Calculated properties

Task: estimate the r²SCAN with HSE06 band edges result for HfOS (space group #198).
Answer: p-type pinning level above the valence band edge 0.51 eV and n-type Fermi-level limit below the conduction band edge 0.00 eV

Task: estimate the r2SCAN result for Cu$_3$PSSe$_3$ (space group #8).
Answer: formation enthalpy -0.24 eV atom⁻¹